Simulation summary

At the DFT-PBE level, the point defect Bi_Te^{0} (site 2 of 3) in a sheet of BiSb3S3Te3 (20-atom cell, from the pure elements) (remark: doubtful) shows an E_f of 0.90 eV.
According to DFT (LDA), the point defect V_I^{0} in TlI (I4/mmm) (under +1% of biaxial strain in the (001) plane, 32-atom cell, I-rich) (remark: doubtful: it includes the strain energy of another functional's geometry) has an E_f of 3.16 eV.
At the vdW-DF level, a neutral Mg vacancy (site 1 of 3) in MgSnO2 (Pm) (24-atom cell, from the pure elements) (remark: doubtful: it includes the strain energy of another functional's geometry) shows an E_f of 4.03 eV.
At the PET-MAD-S 1.6 (machine-learned potential) level, the point defect V_Ge^{0} in SnGeO2 (P4/nmm) (32-atom cell, from the pure elements) (remark: doubtful: it includes the strain energy of another functional's geometry) shows an E_f of 1.00 eV.
According to revPBE, the point defect V_O^{0} (next to 1 Ti) in tetragonal TiBaO3 (P4mm) (30-atom cell, from the pure elements) (remark: doubtful: it includes the strain energy of another functional's geometry) has an E_f of 5.27 eV.
At the DFT-PBEsol level, a neutral As vacancy (site 1 of 2) in Ga4PAs3 (Amm2) (under -1.5% of biaxial strain in the (001) plane, 48-atom cell, from the pure elements) (remark: doubtful) shows an E_f of 2.89 eV.
At the DFT (LDA) level, a neutral Zr vacancy in Ti3ZrO8 (Pmm2) (48-atom cell, from the pure elements) (remark: doubtful: it includes the strain energy of another functional's geometry) shows an E_f of 14.06 eV.
At the DFT-PBEsol level, a neutral B vacancy (site 2 of 3) in GaAl2B3N6 (Cm) (36-atom cell, from the pure elements) shows an E_f of 6.45 eV.
At the MACE-MPA-0 (machine-learned potential) level, the point defect V_Se^{0} (next to 1 Mo and 2 W) in MoWSe4 (Pmma) (24-atom cell, from the pure elements) (remark: doubtful: it includes the strain energy of another functional's geometry) shows an E_f of 2.67 eV.
According to DFT-PBEsol, the point defect Al_Ga^{0} in Al3Ga2 (Immm) (35-atom cell, Al-rich) has an E_f of 0.03 eV.
According to DFT-PBE, the point defect Va_O^{0} (3-fold site) in V2MgO6 (C2/m) (27-atom cell, from the pure elements) has an E_f of 4.30 eV.
At the DFT (LDA) level, the point defect Ge_Pd^{0} in Heusler Pd2LiGe (32-atom cell, from the pure elements) (remark: doubtful: it includes the strain energy of another functional's geometry) shows an E_f of 1.26 eV.